DFT results

With transition-state theory on rev-vdW-DF2//r²SCAN+rVV10 (no better than guessing on published processes), we obtain for the initial uptake of bis(ethylbenzene)molybdenum after the inhibitor bis(dimethylamino)dimethylsilane (100 Pa; a full layer wherever it stays) on clean Mo(110) vs. a-Si₃N₄ bearing 4.3 NH₂/nm² and 4.3 NH/nm² (precursor at 10 Pa) (remark: this method missed its lab check on sticking probabilities; first steps on ideal surfaces, not a film's selectivity; one patch of a glass that a learned potential made; the slab has a lower form; this approach missed its lab check on selectivity; uptake on Mo(110) may be too high; uptake on Si3N4 is rough) a log10 of the ratio of the uptake rate on Mo(110) to that on Si₃N₄ at 150 °C of 6.8, a log10 of the ratio of the uptake rate on Mo(110) to that on Si₃N₄ at 250 °C of 5.7 and a log10 of the ratio of the uptake rate on Mo(110) to that on Si₃N₄ at 350 °C of 4.9.